| formula | space group | functional | result |
|---|---|---|---|
| TlMnCrS3 | P2_1/m, no. 11 | r2SCAN meta-GGA | electron effective mass along b 0.65 mₑ; electron effective mass along a 1.1 mₑ; m_e* (⊥ ab) 11 mₑ |
| Cs2Eu(CO3)2 | R-3m | r2SCAN meta-GGA | m_n* parallel to the (001) plane 0.71 mₑ; effective mass of electrons along the crystallographic c axis 2.4 mₑ |